PBEsol predicts that the band of the umbrella of CH3 bonded to C (one mode per cell) at the reacting site after the step (O)2Hf(NEtMe)2* + H2O → (O)2Hf(NEtMe)(OH)* + HNEtMe (earlier: Hf(NEtMe)4 binds at O-H and loses NEtMe as HNEtMe, then the grafted group loses NEtMe as HNEtMe to another O-H) on amorphous SiO₂ surface with 4.1 OH groups per nm² (1.5 nm² surface cell) (remark: not checked against measurements; one small patch, and a learned potential made the glass; the product may have lower forms) has a per-cell infrared absorption intensity for light polarized normal to the surface of 7.0 km/mol.